First-principles data

Calculations on AlEt3 adsorbed on bare AlN(10-10) (coverage 1.08 per nm², reacted: split into AlC4H10 (on Al and N) and C2H5 (on Al), 1 Al-C bond opened) with HSE06-D3//r2SCAN+rVV10 (remark: not checked against measurements; counts from the monomer, though the vapour can be largely dimers; other products may be lower) yield a reactive adsorption energy relative to the gas-phase molecule (negative = exothermic) of -4.42 eV.
With r2SCAN with HSE06 band edges, we obtain for an Ir substitutional on Be in wurtzite beryllium oxide (remark: spin-orbit coupling matters here, and is left out; less sure for a partly filled d or f shell; an unsure finite-size correction; the host's gap may be too narrow) a transition level ε(3+/2+) measured from the VBM of 1.06 eV, a transition level ε(3+/2+) measured down from the CBM of 8.50 eV, a transition level ε(2+/1+) measured from the VBM of 2.35 eV, a transition level ε(2+/1+) measured down from the CBM of 7.21 eV, a transition level ε(2−/3−) measured from the VBM of 7.43 eV and a transition level ε(2−/3−) measured down from the CBM of 2.13 eV.